Computed values

H-covered Si(001)-(2×1) with rebonded SB step edges, apart from the reacting sites, reaction SiH3Cl(g) → SiH2Cl* + H* (dissociative adsorption) at two neighbouring rebonded atoms at a step's foot (bare Si and bare Si), cell cross-section 4.73 nm² parallel to the surface / HSE06-D3(BJ)//r2SCAN+rVV10 (remark: not checked against measurements) / pre-reaction adsorption energy, negative when bound -0.46 eV / reaction energy from separated reactants to product -2.72 eV